With DFT-r2SCAN, we obtain for an O atom (bonded to 2 In and 1 Ga; 2.48 Å from the defect) at interstitial H (charge +1; as a hydroxyl; nearest metals Ga at 2.5 Å, Ga at 2.6 Å, In at 2.7 Å, In at 2.8 Å and In at 2.9 Å) in amorphous In-Ga mixed oxide with a molar In-to-Ga ratio of 2:1 (remark: such values missed their lab check; a learned potential made the glass) a C_Q(¹⁷O) of 5.26 MHz and an asymmetry parameter of the nuclear quadrupole interaction of 0.62.

With transition-state theory on optB88-vdW//r2SCAN+rVV10, we obtain for Hf(NO3)4 adsorbed on a full inhibitor layer of acetic acid (bound by AcOH + OH* → C2H3O2* + H2O; 3.4 per nm²) on a-SiO2 (4.1 OH/nm²) (1.45 nm² cell) (remark: not checked against measurements; one patch of a glass that a learned potential made; the slab has a lower form; with estimated vibrations) an Arrhenius activation energy of molecular desorption at 250 °C of 1.55 eV, a log10 of the molecular desorption rate constant in s⁻¹ at 150 °C of 2.0, a log10 of the molecular desorption rate constant in s⁻¹ at 250 °C of 5.6 and a log10 of the molecular desorption rate constant in s⁻¹ at 350 °C of 8.0.

With a collision-limit estimate on PBE0-D3(BJ), we obtain for the gas-phase reaction SiH(OMe)3 → SiH(OMe)2 + OMe (remark: not checked against measurements) a log10 of an upper bound on the high-pressure rate constant in s⁻¹ at 200 °C of -33.2, a log10 of an upper bound on the high-pressure rate constant in s⁻¹ at 300 °C of -24.0 and a log10 of an upper bound on the high-pressure rate constant in s⁻¹ at 400 °C of -17.6.

Calculations on the reaction Zr* + 4 F* + 2 HCl(g) → Zr vacancy + ZrF2Cl2(g) + 2 HF(g) at a top Zr atom (originally bonded to 6 F) on β-ZrF4(-111) slab (1.80 nm² cell) with rev-vdW-DF2//r2SCAN+rVV10 (remark: r2SCAN+rVV10 missed its lab check on which materials etch) yield an energy change of the overall reaction per etched atom of 2.48 eV.